First-principles data

Calculations on monoclinic (P21/c) HfO2 with Sn on 6.25% of the cation sites and uncompensated vacancies on 1.56% of the O sites (stress-free, one quasi-random Hf30Sn2O63 cell) with r2SCAN+rVV10 yield a mean Born effective charge of Sn of 3.96 e, a mean Born effective charge of Hf of 5.15 e and a mean Born effective charge of O of -2.58 e.
With r2SCAN+rVV10, we obtain for monoclinic (P21/c) HfO2 with Sn on 25% of the cation sites (stress-free, one quasi-random Hf24Sn8O64 cell) a mean Born effective charge of Sn of 4.46 e, a mean Born effective charge of Hf of 5.12 e and a mean Born effective charge of O of -2.48 e.